Computed values

## VTaO4 (P21212), (111) surface plane
r2SCAN+rVV10 results
E_surf: 1.48 J/m²

## NaSbSe2 (C2/c), (001) surface plane
r2SCAN+rVV10 results
E_surf: 0.32 J/m²

## CaSr2O3 (C2/m), (131) surface plane
r2SCAN+rVV10 results
E_surf: 0.79 J/m²

## Sc2YO4 (Cmcm), (023) surface plane
r2SCAN results
E_surf: 1.26 J/m²

## Ta4SrC4 (I4/m), (130) surface plane
PBEsol results
E_surf: 2.28 J/m²

## CaSi4O9 (P321), (20-21) surface plane
r2SCAN results
E_surf: 1.24 J/m²

## Ga2Ba5 (Ibam), (301) surface plane
r2SCAN+rVV10 results
E_surf: 0.49 J/m²

## Co2Ga2GeSb (R3m), (0001) surface, no spin
PBEsol results
E_surf: 0.76 J/m²

## Os2WNb5 (P-4m2), (102) surface plane
r2SCAN results
E_surf: 3.03 J/m²

## ReZrSi (P-62m), (11-21) surface plane
r2SCAN results
E_surf: 2.63 J/m²

## IrNi6Sb (Fm-3m), (211) surface plane
r2SCAN results
E_surf: 1.88 J/m²

## Re2NbTa2 (I4/mmm), (107) surface plane
r2SCAN results
E_surf: 3.28 J/m²

## PbSnP4N8 (Pc), (010) surface
r2SCAN+rVV10 results
E_surf: 1.38 J/m²

## ZnTl2O4 (Fd-3m), (110) surface plane
r2SCAN results
E_surf: 0.78 J/m²

## IrMo3 (Pm-3n), (321) surface plane
r2SCAN results
E_surf: 3.00 J/m²

## Au4CuTa5 (Cmmm), (100) surface plane
PBEsol results
E_surf: 1.72 J/m²

## La2BeB7 (Pmc21), (120) surface
r2SCAN results
E_surf: 1.80 J/m²

## Al2Ir2Ca (I4/mmm), (103) surface plane
r2SCAN results
E_surf: 1.38 J/m²

## SnPt5Si (P4/mmm), (113) surface plane
r2SCAN results
E_surf: 1.68 J/m²

## InSc3O2 (Pmmn), (101) surface plane
r2SCAN results
E_surf: 0.98 J/m²

## AlPrLi2O4 (I-42m), (001) surface plane, a different cut
r2SCAN results
remark: may be polar
E_surf: 2.20 J/m²

## NiCo2Nb2TiSi3 (P3m1), (0001) surface plane, NSP calculation
r2SCAN results
remark: may be polar
E_surf: 2.36 J/m²

## Be2GeTe4 (P-42c), (201) surface
r2SCAN+rVV10 results
remark: perhaps lowered by a distortion
E_surf: 0.58 J/m²

## SrLa2Co2ThO8 (P4/mmm), (103) surface
r2SCAN results
E_surf: 0.94 J/m²

## AcNiRu (Imma), (213) surface
r2SCAN results
E_surf: 1.05 J/m²

## CuNi2Ge3 (P63/mcm), (11-20) surface plane
r2SCAN results
E_surf: 1.29 J/m²

## NdYB2N4 (C2), (11-1) surface
r2SCAN results
E_surf: 1.54 J/m²

## Y2Zn16Al (R3m), (0001) surface
r2SCAN results
E_surf: 1.15 J/m²

## W2O5 (C2/c), (40-1) surface
r2SCAN results
remark: perhaps lowered by a distortion
E_surf: 0.95 J/m²

## RbLaO2 (R-3m), (0001) surface
r2SCAN results
E_surf: 0.53 J/m²

## Al2GeS2 (P-3m1), (0001) surface plane
r2SCAN+D4 results
E_surf: 0.10 J/m²

## Rh2ZnTe (P4/nmm), (001) surface
r2SCAN results
E_surf: 0.06 J/m²